Simulation summary

| Formula | Case | Method | Remark | Charge state stable throughout the band gap of GaN [e] |
|---|---|---|---|---|
| N dangling bond (backed by three Ga) with O in place of the N near the interface of SiO2 on the polar faces of GaN | depth 1.0 Å in the GaN, N-polar (000-1) face against SiO2, interface 2 | HISS | one site in one model; shallow levels aren't counted | 0.00 |